With r2SCAN, we obtain for Ni₇P₄ [P-6m2] a mass per unit volume of 6.85 g/cc, an energy above the convex hull of competing phases of 12 meV atom⁻¹, a cohesive energy E_c of 4.70 eV atom⁻¹ and an electronic density of states at the Fermi level N(E_F) of 0.64 per eV per atom.
Calculations on La₉Al₅S₂₁ [R3] with HSE06 yield a magnetic moment per atom of 0.0 μB/atom.
Calculations on the Cu₅Sn₂S₇(421) surface [C2] with r2SCAN yield an adsorption energy of intact H₂O (r²SCAN) of -1.17 eV.
With r2SCAN+rVV10, we obtain for NiPtF₆ [R-3] a G of 34 GPa and a modulus of elasticity of 86 GPa.